DFT results

Crystal & Space group & Case & Functional & Result \\
\hline
orthorhombic TaMo$_{2}$N$_{3}$ & Pmm2, no. 25 & neutral nitrogen vacancy (VN) (site 3 of 4), 24-atom supercell, referenced to the pure elements & PET-OMAD-S (machine-learned potential) & energy of formation 1.83 eV \\
orthorhombic Sn$_{2}$Ge$_{2}$Hf$_{3}$SiO$_{16}$ & Pmm2, no. 25 & - & SevenNet-l3i5 (machine-learned potential) & formation energy -2.36 eV/atom \\